DFT results

orthorhombic silver tetrathioarsenate (Ag$_{3}$AsS$_{4}$) (Pmn2$_{1}$)
functional: M08-HX
strong-absorption onset (α = 10 μm⁻¹): 4.690 eV
reflectance (589 nm): 15.03 %
real refractive index (589 nm): 2.266
extinction coefficient at 589 nm: 0.000
real refractive index (193 nm): 2.761
extinction coefficient at 193 nm: 0.631

LiNbO3-type magnesium titanium trioxide (R3c), $\mathrm{Cd_{Ti}}$ defect, 1-in-8 replacement
functional: DFT (r2SCAN)
strong-absorption onset (α = 10 μm⁻¹): 0.779 eV
reflectance (589 nm): 9.076 %
real refractive index (589 nm): 1.830
extinction coefficient at 589 nm: 0.204
real refractive index (193 nm): 2.016
extinction coefficient at 193 nm: 0.709

monoclinic zirconium tungstate (ZrW$_{2}$O$_{8}$) (C2/m)
functional: evGW0@r²SCAN
strong-absorption onset (α = 10 μm⁻¹): 5.592 eV
reflectance (589 nm): 10.43 %
real refractive index (589 nm): 1.954
extinction coefficient at 589 nm: 0.000
real refractive index (193 nm): 2.568
extinction coefficient at 193 nm: 0.723

Bi2Sb2SeTe5 (P2/m)
functional: B3LYP
strong-absorption onset (α = 10 μm⁻¹): 1.563 eV
reflectance (589 nm): 59.65 %
real refractive index (589 nm): 6.587
real refractive index (193 nm): 0.776
extinction coefficient at 193 nm: 1.495

monoclinic Ge$_{8}$Se$_{2}$TeS$_{5}$ (Cm)
functional: evGW@r²SCAN
remark: doubtful
strong-absorption onset (α = 10 μm⁻¹): 0.908 eV
reflectance (589 nm): 63.05 %
real refractive index (589 nm): 5.019
extinction coefficient at 589 nm: 4.255
real refractive index (193 nm): 1.412
extinction coefficient at 193 nm: 2.130

SnGe2Si5 (I-42m)
functional: B3LYP
strong-absorption onset (α = 10 μm⁻¹): 3.155 eV
reflectance (589 nm): 32.36 %
real refractive index (589 nm): 3.638
extinction coefficient at 589 nm: 0.032
real refractive index (193 nm): 1.438
extinction coefficient at 193 nm: 3.423

rhombohedral Mn$_{3}$WO$_{6}$ (R$\bar{3}$), $\mathrm{Mo_{W}}$ defect (site 1 of 2), 1-in-4 replacement
functional: AK13
remark: not the ground state
strong-absorption onset (α = 10 μm⁻¹): 1.103 eV
reflectance (589 nm): 20.54 %
real refractive index (589 nm): 2.112
extinction coefficient at 589 nm: 0.973
real refractive index (193 nm): 2.097
extinction coefficient at 193 nm: 0.863

RbC3O3 (C2/m), neutral O vacancy (site 2 of 2), 28-atom cell
functional: DFT (PBEsol)
strong-absorption onset (α = 10 μm⁻¹): 1.370 eV
reflectance (589 nm): 9.447 %
real refractive index (589 nm): 1.517
extinction coefficient at 589 nm: 0.605
real refractive index (193 nm): 1.518
extinction coefficient at 193 nm: 0.176